r2SCAN with hybrid band edges gives a Si0.8Sr0.2O1.8 gate dielectric on SiGe (remark: a learned potential made the glass; this method failed its lab check) a conduction band offset (CBO, Si0.8Sr0.2O1.8 relative to SiGe) of 3.106 eV and a valence band offset (VBO, barrier for holes) of 4.207 eV.
r2SCAN with HSE06 band edges predicts that TaMoN on H-terminated diamond(001) (remark: this method failed its lab check) has an electron Schottky barrier of 3.80 eV and a hole Schottky barrier of 1.49 eV.
r2SCAN with hybrid band edges gives a GaN0.14O1.29 gate dielectric on GaN (remark: a learned potential made the glass; this method failed a lab check: barrier for electrons) a conduction band offset (CBO, GaN0.14O1.29 relative to GaN) of 0.263 eV.
r2SCAN+rVV10 with HSE06 band edges predicts that a hexagonal NbSe2(0001) contact to rhombohedral RbErS2(0001) (remark: this method failed a lab check: a barrier's change between two metals on one substrate; 4f levels left out) has an electron Schottky barrier of 2.89 eV and a hole Schottky barrier of 0.28 eV.